{"compound": "Al1 Ba1 La1 O4", "space_group": "P212121", "method": "r2SCAN+rVV10", "E_form [eV/atom]": -3.47}
{"compound": "eta-Ti3NiAl2N", "method": "DFT (r2SCAN)", "E_form [eV/atom]": -1.04}
{"compound": "Ca3 Mn1 O32 P8 V4", "space_group": "C2/m", "method": "r2SCAN+U", "E_form [eV/atom]": -2.69}
{"compound": "Fe1 Ir1 Sc1", "space_group": "Imma", "method": "DFT (r2SCAN)", "E_form [eV/atom]": -0.67}
{"compound": "Hf5 Li1 Te10", "space_group": "P-1", "method": "r2SCAN+rVV10", "E_form [eV/atom]": -1.00}
{"compound": "Fe3 Mn1 Si4", "space_group": "R3", "method": "DFT-PBEsol", "E_form [eV/atom]": -0.59}
{"compound": "C3 Nb4 Ta4", "space_group": "P3m1", "system": "ISPIN = 1", "method": "DFT (r2SCAN)", "E_form [eV/atom]": -0.41}
{"compound": "N1 Ni1 Zr3", "space_group": "Cmcm", "method": "DFT (r2SCAN)", "E_form [eV/atom]": -1.05}